When an O atom (in CH2O2; bonded to C, and to Si of the surface) of reacted HCOOH (inserted into a surface Si-Si bond) on Si(100)-(2×1) slab with one NH₂ at the same end of every dimer in a row and one H at the opposite end (areal coverage of 0.85 per square nanometer) is calculated with HSE06 ΔSCF on r²SCAN+rVV10 geometries (remark: not checked against measurements; other products may be lower), the core-level O 1s binding-energy shift (relative to O bonded to C in gaseous HCOOH) is -2.99 eV.
When a Ga atom (neighbours O at 1.87, 1.92 and 1.93 Å; H at 1.56 Å; nearest metal Ga at 3.04 Å; 1.56 Å from the defect) at an O vacancy with one H 2.9 Å away (charge -1; as H on metal; the missing O was bonded to 3 Ga; the metals nearest to the vacant site are Ga at 1.6 Å, Ga at 1.6 Å, Ga at 2.1 Å, Ga at 3.4 Å and Ga at 3.4 Å) in amorphous gallium zinc oxide with an atomic Ga:Zn ratio of 5:1 is calculated with HSE06 on r²SCAN geometries (remark: such values missed their lab check; a learned potential made the glass; metals trap two of the electrons), the quadrupole coupling C_Q of ⁷¹Ga is -29.1 MHz and the field-gradient asymmetry η is 0.57.
When an O atom (bonded to 2 Ga and 1 Zn; 2.55 Å from the defect) at an O vacancy holding two H (charge 0; as two H on metals; the missing O was bonded to 2 Ga and 1 Zn; nearest metals Ga at 2.0 Å, Zn at 2.0 Å, Ga at 2.3 Å, Ga at 3.2 Å and Ga at 3.2 Å) in amorphous Ga-Zn oxide (Ga:Zn = 2:1) is calculated with DFT (r2SCAN) (remark: such values missed their lab check; a learned potential made the glass), the quadrupole coupling C_Q of ¹⁷O is -4.99 MHz and the field-gradient asymmetry η is 0.87.
When a defect pair of O-site C and Hf-site Y in monoclinic hafnium oxide (charge 0, spin 1/2, on the O site with 3 Hf at a mean 2.08 Å, about C1 symmetry, nucleus: Hf with 7 O at 2.04 to 2.24 Å, 3.15 Å from the atom with the most spin) is calculated with r²SCAN on HSE06 geometries, the net spin on the atom (in its Voronoi cell) is 0.011 electrons.
When the band of the antisymmetric Al-O stretch of OH bonded to two Al (one mode per cell) at the reacting site after the step O-H* + O-HfCl3* → (O)2HfCl2* + HCl (earlier: HfCl4 binds at O-H and loses Cl as HCl) on hydroxylated α-Al2O3(0001), with 15.3 bridging OH per nm² (1.4 nm² cell) is calculated with DFT-PBEsol (remark: not checked against measurements; the product may have lower forms; less sure, as it couples to atoms that were held), the infrared intensity (per cell, field normal to the surface) is 5.2 km/mol.
When an interstitial W atom in normal spinel magnesium aluminate is calculated with DD-RSH-CAM, the distance from the W atom to its nearest neighbour, O (charge -3) is 2.09 Å.
We ran DFT (r2SCAN) on GaSb (F-43m) with B on 3.12% of the Ga sites (5.5×10²⁰ cm⁻³) (periodic array of neutral dopants, at the undoped r2SCAN+rVV10 lattice, no spin-orbit coupling) (remark: the same calculation in HSE06 missed its lab check; other states lie between the host-like edges) and found that its calculated change in the band gap on doping (between the host-like band edges) is -0.074 eV.
We ran transition-state theory with Eckart tunneling on PW6B95-D3(BJ)//ωB97X-D3(BJ) on the gas-phase oxidative addition Ru(Me-amd)2(CO) + CH3OH → RuH(Me-amd)2(CH3O)(CO) (Me-amd: N,N'-dimethylacetamidinate) (remark: the same calculation in ωB97M-V missed its lab check on rates; part of the path wasn't followed, so the barrier may be higher; may be far slower at low pressure) and found that its log10 of the rate constant in cm³ molecule⁻¹ s⁻¹ (100 °C, high-pressure limit) is -27.3, its log10 of the rate constant in cm³ molecule⁻¹ s⁻¹ (200 °C, high-pressure limit) is -24.8, its log10 of the rate constant in cm³ molecule⁻¹ s⁻¹ (300 °C, high-pressure limit) is -23.0 and its log10 of the rate constant in cm³ molecule⁻¹ s⁻¹ (400 °C, high-pressure limit) is -21.7.
We ran HSE06 ΔSCF on a Ge atom (bonded to 3 Si at 2.37 to 2.40 Å and 1 Ge at 2.44 Å; 3.9 Å from the defect's centre; 4.9 Å into the Si0.5Ge0.5 from the interface) at a Ge vacancy (charge 0; 2.1 Å into the Si0.5Ge0.5 from the interface) in a stack of Si₀.₅Ge₀.₅ biaxially strained to match the underlying Si(001) substrate (remark: atoms' shifts narrowly missed their lab check; one small model of the interface) and found that its core-level Ge 2p binding-energy shift (relative to the mean line inside the Si0.5Ge0.5 without the defect) is -0.12 eV.
When the aqueous cleavage of the Si-O bond of Si-OH at a corner of the cube Si8O12, whose other corners bear H (a cluster model of SiO2) by F⁻ (microsolvated by 3 extra waters, 1 mol/L etchant, associative route) is calculated with ωB97M-V/C-PCM//B3LYP-D4 (remark: this method missed its lab check; the change with temperature is unreliable), the log10 of the Eyring rate per bond in s⁻¹ (80 °C, 1 mol/L of etchant) is -5.0.
When PH3 adsorbed on α-cristobalite SiO2(101) with 4.9 NH2 per nm² (coverage 0.61 per nm², intact) is calculated with HSE06-D3//r²SCAN+rVV10 (remark: not checked against measurements; the surface is metastable, as it has a lower form), the adsorption energy (negative if bound) is -0.35 eV.
When [Cr(C₆H₅O₇)(OH)(H₂O)₂]- in aqueous media (octahedral, quartet, ligand bound by 1 alcohol O and 2 carboxyl O, protonated at carboxyl O; ligand, in any protonation state: citrate) is calculated with B3LYP-D4/C-PCM with no outer waters, the highest harmonic wavenumber is 3817 cm-1.
We ran ωB97M-V/C-PCM//B3LYP-D4 on the wet-chemical oxidation of the Si-Ge bond in SiGe (Si(OH)₃-GeH₃ cluster) by F⁻-containing aqueous H₂O₂ (microsolvated with 3 more H2O, 1 mol/L etchant, pre-formed etchant complex, alternative route, oxidation in several steps) (remark: this method missed its lab check; ωB97M-V's barriers for Ge and SiGe are far above those from measured etch rates) and found that its Gibbs energy barrier at 25 °C (largest rise from the reactants or any minimum reached first) is 61.8 kJ/mol.
When a defect pair of Zn-site Li and In-site W in InGaZnO₄ (IGZO) in P2/m (Ga and Zn ordered in rows, charge +1, spin 1/2, on the In site with 6 O at a mean 2.19 Å, about C1 symmetry, nucleus: Li with 5 O at 1.93 to 2.23 Å, part of the defect, 3.62 Å from the atom with the most spin) is calculated with r²SCAN on HSE06 geometries (remark: sensitive to the k-mesh), the isotropic ⁷Li hyperfine coupling a is -0.03 MHz, the axial ⁷Li hyperfine coupling b (A∥ = a + 2b) is 0.54 MHz, the quadrupole coupling eQVzz/h of ⁷Li is -0.15 MHz and the net spin on the atom (in its Voronoi cell) is 0.000 electrons.
When the wet-etch step in which aqueous F⁻ with NH₄⁺ cleaves the Si-Si bond of SiHF₂-SiH₃ (cluster model of Si) (associative reaction path, 1 M etchant as a preformed complex, 3 added explicit waters) is calculated with ωB97M-V/SMD//B3LYP-D4 (remark: this method missed its lab check; the change with temperature is unreliable), the Gibbs energy barrier at 80 °C (largest rise from the reactants or any minimum reached first, even off the path) is 72.5 kJ/mol and the log10 of the Eyring rate per bond in s⁻¹ (80 °C, 1 mol/L of preassociated etchant) is 2.1.
When a single Sb adatom at a B step (with a triangular microfacet) of Au(111) is calculated with DFT-PBEsol, the energy at the step's foot relative to the terrace is -0.546 eV.
We ran rev-vdW-DF2//r²SCAN+rVV10 on ZnEt2 adsorbed on graphite(0001) (0.77 intact molecules per nm²) (remark: not checked against measurements) and found that its adsorption energy (negative if bound) is -0.51 eV.
We ran LDA on r²SCAN+rVV10 geometries on a polar o-phase (Pca21) Hf₀.₅Zr₀.₅O₂ (100) film with 6 layers of metal ions and vacuum on both sides (polar axis c, Hf and Zr in alternating planes, 1×2 cell, bare, doped with 2 Ga for Hf and 1 O vacancy per 51 Å² cell, dopants in the outermost cation layer at the face with the lower vacuum level before doping) (remark: the same calculation in r2SCAN+rVV10 missed its lab check; the doped film is only metastable; the doped film is only metastable with the dopants in the middle) and found that its segregation energy from the film's middle (negative if favorable) is -1.341 eV per Ga.
When the aqueous oxidation of the Si-Si bond of SiH2-SiH2 in the ring SiH2(SiH2)5 (a cluster model of amorphous silicon) by peracetic acid (3 further explicit waters, etchant at 1 mol/L, one-step oxidation) is calculated with PBE0-D3(BJ)/SMD//B3LYP-D4 (remark: this method missed its lab check), the Gibbs energy barrier at 25 °C (largest rise from the reactants or any minimum reached first) is 104.5 kJ/mol and the log10 of the Eyring rate per bond in s⁻¹ (25 °C, 1 mol/L of etchant) is -5.5.
We ran r²SCAN+rVV10 on a ferroelectric Pca2_1 ZrO₂(001) film sandwiched between Ti-terminated TiN(111) electrodes under short-circuit conditions (8 cation planes thick, rock-salt TiN strained to fit the film, abrupt single-domain model, polarization counted from cubic fluorite, with 1/2 O added for each outermost cation at its top interface, polarized away from the top interface, planes counted from the interface that the polarization points away from) (remark: not checked against measurements) and found that its out-of-plane polar cation-anion offset in cation plane 7 is 0.24 Å.
When an O atom (bonded to 2 Ga and 1 Zn; 3.28 Å from the defect) at an O vacancy (charge +2; the missing O was bonded to 2 Ga and 1 Zn; nearest metals Zn at 2.0 Å, Ga at 2.4 Å, Ga at 3.0 Å, Zn at 3.5 Å and In at 3.6 Å) in amorphous indium gallium zinc oxide with an atomic ratio of In:Ga:Zn = 1:4:1 is calculated with DFT (r2SCAN) (remark: not checked against measurements; a learned potential made the glass; without the cell's charged background, about 0.2 eV higher per unit of positive charge; with the core hole its sign may differ), the initial-state O 1s binding-energy shift (relative to its element's mean in the defect-free film) is 0.41 eV and the initial-state O 1s binding-energy shift (relative to the same atom without the defect) is 0.33 eV.
When S-site Sn in rock-salt lead sulfide is calculated with DD-RSH-CAM (remark: a further charge may be stable; a charge may not be stable; a lower state may be missing; this method missed its lab check), the lowest stable charge is -2 e.
We ran RPBE ΔSCF on r²SCAN+rVV10 geometries on a surface Ni atom (bonded to H and 9 Ni; level with the adsorbate-free surface's top heavy atom; one of 2 alike) beside the adsorbed product of the step SiH4 → SiH3* + H* on clean Ni(111) surface (areal coverage of 1.20 per square nanometer) (remark: its lab check passed, but had no case like this; its calibration, in a metal, may not carry over; the product may have lower forms; about the mean of a spin-split line) and found that its core-level Ni 2p3/2 binding energy (from the Fermi level, calibrated to one measured line) is 851.86 eV.
When an O atom (neighbours Ga at 1.84 Å (which has 4 O), Ga at 2.08 Å (6 O), In at 2.13 Å (4 O), In at 2.39 Å (6 O)) in amorphous indium gallium zinc oxide with an atomic ratio of In:Ga:Zn = 3:2:1 (quenched structure 5, no defects, broadening of 1 eV, energy axis shifted so the ZnO peak matches experiment) is calculated with LAK with a full core hole on r²SCAN geometries (remark: such values missed their lab check; a learned potential made the glass), the onset of the O K-edge absorption (where the cross-section reaches 0.25 Mb) is 532.23 eV, the centroid of the O K-edge absorption (over 528 to 548 eV) is 538.35 eV, the peak energy of the O K-edge absorption (1st of 3 peaks) is 534.1 eV, the peak energy of the O K-edge absorption (2nd of 3 peaks) is 536.1 eV and the peak energy of the O K-edge absorption (3rd of 3 peaks) is 538.4 eV.
We ran DFT (r2SCAN) on a defect pair of Ga-site Hf and O-site N in monoclinic gallium oxide (most stable geometry for each charge state) (remark: the pair may not be bound; not checked against measurements) and found that its relaxation volume (charge +1, Fermi level at the valence band top) is 9.8 Å³ and its relaxation volume (charge +1, Fermi level at the conduction band bottom) is 17.0 Å³.
When polar orthorhombic (Pca21) Hf0.5Zr0.5O2 with uncompensated vacancies on 1.56% of the O sites (clamped to the polar phase's (111) plane at +2% biaxial strain, in its own lowest orientation, one quasi-random Hf16Zr16O63 cell) is calculated with DFT (LDA) (remark: not checked against measurements), the energy relative to the polar Pca21 film is 0.0 meV per formula unit.
When breakdown of CHCCHCHCO already adsorbed on iridium (100) into CHCHCCH* and CO* is calculated with optB88-vdW//rev-vdW-DF2 (remark: not checked against measurements), the reaction energy (each species adsorbed separately) is -0.89 eV.
When the ligand transfer F* + BCl3 → Cl* + BFCl2, which hands Cl to a top La atom (originally bonded to 9 F; already with 2 Cl in place of as many F) on LaF3(0001) (1.33 nm² cell) is calculated with ωB97M-V//r²SCAN+rVV10 (remark: r2SCAN+rVV10 missed its lab check on barriers; a more strongly bound state lies off this path; other bonds change too; the saddle may be that of another motion), the overall barrier (largest rise from any state to a later one, desorption included) is 0.53 eV.
We ran HSE06-D3(BJ)//r²SCAN+rVV10 on the ligand transfer F* + TiCl4 → Cl* + TiFCl3, which hands Cl to a top Sc atom (originally bonded to 6 F) on sixfold-coordinated site on ScF₃(100) (A = 1.62 nm² per surface cell) (remark: r2SCAN+rVV10 missed its lab check on barriers; a higher saddle may lie on the way; a lower path may exist; a more strongly bound state lies off this path) and found that its overall barrier (largest rise from any state to a later one, desorption included) is 1.50 eV.
We ran DFT (r2SCAN) on TaC (tantalum carbide) in Fm3̄m (pure shear stress on the (110) plane in the [11̄0] direction) and found that its volume change (at 1.4% shear strain) is 0.0 %, its volume change (at 3.5% shear strain) is 0.2 % and its volume change (at 7% shear strain) is 0.8 %.
We ran rev-vdW-DF2 on SiCl4 adsorbed on Co/Si-terminated CoSi(100) precovered with 20.5 Co per nm² (1.17 nm² cell) and found that its shortest bond from adsorbate Cl to surface Co is 2.46 Å and its longest Cl-Si bond length within the adsorbate is 2.07 Å.
When a free-standing 1.76 nm thick (110) film of Os₂Al₃ intermetallic in I4/mmm (8-layer slab at 300 K, current in the [11̄0] direction) is calculated with PBEsol + non-self-consistent spin-orbit coupling on rescaled r²SCAN geometries (remark: not checked against measurements), the ballistic conductance per width is 10.9 G₀/nm, the ballistic conductance per cross-sectional area is 0.482 ×10¹⁵ S/m², the ratio to the bulk's ballistic conductance per area is 0.870 and the ratio to the bulk's conductivity (at the same constant relaxation time) is 0.438.